Computed values

r2SCAN+rVV10 with HSE06 band edges predicts that RbBr(100) on MgTe2(100) has a valence band offset ΔEv (positive if lower in the substrate) of -1.71 eV and a conduction band offset ΔEc (positive if lower in the substrate) of 1.91 eV.
r2SCAN+rVV10 predicts that a TlF3(101)/KLuS2(0001) junction, fit 2 has an interface separation energy of 1.12 J/m², a minimum distance across the interface d_min of 2.54 Å and an interfacial dipole of 5.04 eV.